1. Ca3Mg5C16 [Fmmm]: DFT-HSE06 (remark: doubtful: the cell and its end members may not have kept one structure) energy of mixing from MgC2 and CaC2 in the P42/mnm structure 18.30 meV/atom